crystal & symmetry & case & theory & remark & result \\
\hline
trigonal HfW4VN6 & P3m1 & at the lattice parameters of HfTi4VN6 & GGA-PBEsol & - & density of electronic states g(E) within roughly 0.4 eV on either side of the Fermi level 0.520 states/eV per atom \\
monoclinic Sc2BiS & C2/m & - & LDA & - & density of electronic states g(E) within roughly 0.4 eV on either side of the Fermi level 0.552 states/eV per atom \\
tetragonal Ir2PdGa3 & P4/mmm & - & HSE & - & density of electronic states g(E) within roughly 0.4 eV on either side of the Fermi level 0.194 states/eV per atom \\
tetragonal BaCuSnGe2 & I4mm & - & HISS & - & density of electronic states g(E) within roughly 0.4 eV on either side of the Fermi level 0.216 states/eV per atom; maximum zone-centre phonon frequency ω_max of the modelled cell 194.1 1/cm; mixing enthalpy with respect to I4mm BaCuSn3 and I4mm BaCuGe3 26.45 meV/atom \\
Rh2PdAuNi4Ge4 & I4mm & -0.8% biaxial strain in the (001) plane & r²SCAN+SOC & - & density of electronic states g(E) within roughly 0.4 eV on either side of the Fermi level 0.290 states/eV per atom; ΔE vs. the undeformed cell 1.430 meV/atom; avg. in-plane stress (+ = tension) -2.134 GPa \\
orthorhombic NiPdCu8In2 & Immm & - & LDA & - & density of electronic states g(E) within roughly 0.4 eV on either side of the Fermi level 0.392 states/eV per atom \\
SnTiTe4 & P2/m & - & LDA & - & density of electronic states g(E) within roughly 0.4 eV on either side of the Fermi level 0.604 states/eV per atom \\
rhombohedral HfMn3CuZn & R3m & - & LAK & - & density of electronic states g(E) within roughly 0.4 eV on either side of the Fermi level 0.833 states/eV per atom \\
tetragonal AgPt & P4/nmm & 2/2 SL & r²SCAN & - & density of electronic states g(E) within roughly 0.4 eV on either side of the Fermi level 0.743 states/eV per atom; direction-averaged Drude plasma frequency 6.163 eV; intraband plasma energy for polarisation parallel to the basal plane 6.864 eV; unscreened plasma frequency along c 4.440 eV; directionally averaged resistivity–mean free path product 8.900 10⁻¹⁶ Ω m²; ρλ figure of merit for basal-plane transport 7.237 10⁻¹⁶ Ω m² \\
Ba3Rh6Zn2Cd & C2/m & - & GGA-PBEsol & doubtful: it relaxed to a cell whose proportions differ from the given one's by over 8% & density of electronic states g(E) within roughly 0.4 eV on either side of the Fermi level 0.751 states/eV per atom; GH 29.92 GPa; Young's modulus (Voigt–Reuss–Hill average) 79.53 GPa; maximum zone-centre phonon frequency ω_max of the modelled cell 239.1 1/cm; mixing enthalpy with respect to R-3m BaRh2Zn and R-3m BaRh2Cd 7.989 meV/atom; isotropic Poisson ratio (VRH) 0.329 \\
hexagonal ZrNi6P4 & P-6m2 & - & r²SCAN-L & - & density of electronic states g(E) within roughly 0.4 eV on either side of the Fermi level 0.595 states/eV per atom \\
tetragonal CaLa2InO & P4/mmm & - & HSE & - & density of electronic states g(E) within roughly 0.4 eV on either side of the Fermi level 0.415 states/eV per atom \\
monoclinic RhPt2Zn & C2/m & - & r²SCAN & - & density of electronic states g(E) within roughly 0.4 eV on either side of the Fermi level 0.698 states/eV per atom \\
orthorhombic SrMg & Pmma & - & vdW-DF3-opt2 & - & density of electronic states g(E) within roughly 0.4 eV on either side of the Fermi level 0.885 states/eV per atom \\
PdPt2Te3Se3 & R3 & - & r²SCAN & - & density of electronic states g(E) within roughly 0.4 eV on either side of the Fermi level 0.356 states/eV per atom; maximum zone-centre phonon frequency ω_max of the modelled cell 200.4 1/cm; mixing enthalpy with respect to P3m1 PdTeSe and P3m1 PtTeSe 4.175 meV/atom \\
monoclinic SrTaO2 & C2/m & - & PBEsol+U & - & density of electronic states g(E) within roughly 0.4 eV on either side of the Fermi level 0.492 states/eV per atom \\